Simulation summary

1. ScWB4 (space group #55): r²SCAN mass per unit volume 7.61 g/cm3, cohesive energy of the solid 6.74 eV per atom
2. LaTh2CuAs4 (space group #122): r²SCAN mass per unit volume 8.35 g/cm3, decomposition energy ΔEd (compound minus competing phases) 25 meV atom⁻¹, cohesive energy of the solid 5.25 eV per atom
3. Y2ThRu6 (space group #166): r²SCAN shear elastic modulus 29 GPa, E 81 GPa
4. Cr3Re2C4 (space group #160), (10-14) slab, no spin: GGA-PBEsol γ_surf 3.44 J/m²
5. MoGe2 (space group P6222), temperature: 300: Boltzmann equation in PET-MAD, on a structure that the potential relaxed and DFT didn't (remark: without scattering by electrons) BTE-calculated LTC along the b axis at 300 K using a machine-learning force field (MLFF) 4.87 W/m-K, κL along c at 300 K (MLIP-BTE) 9.65 W/m-K
6. NaZnSnBi (space group P212121): HSE (remark: without spin-orbit coupling) calculated band-gap energy 0.33 eV
7. HfMn2Co3Sb3 (space group #44): r²SCAN maximum local magnetic moment 3.79 Bohr magnetons, saturation magnetic polarisation Js 0.45 T, Fermi-level spin polarization magnitude 80 %, energy of the lowest non-ferromagnetic order relative to the ferromagnetic state 51 meV per magnetic atom
8. Zr6CBr12 (space group R-3): HSE calculated smallest direct gap 0.91 eV
9. RuAl3 (space group I4/mmm), (112) surface: r²SCAN γ_surf 0.98 J/m²
10. CaGa2N2 (space group #58): r²SCAN bulk modulus 123 GPa
11. PbAs2O6 (space group #162), temperature: 300: Boltzmann equation in the hybrid HSE06 average κL at 300 K (HSE06, BTE) 8.36 W/m-K, mean phonon Γ/ω (HSE06, 300 K) 1.3 %, coherence (tunnelling) conductivity normalised to total κL at 300 K (HSE06 + BTE) 2.82 %
12. RuRh3 (space group R-3m), spin-orbit: if heavy: isotropic Eliashberg theory in r2SCAN isotropic Eliashberg Tc (r2SCAN, SOC-corrected where applicable) 1.3 K